Simulation summary

## Zr2TaSi9C12 (P31m)
WC results
remark: doubtful: it includes the strain energy of another functional's geometry
formation energy: -0.08 eV per atom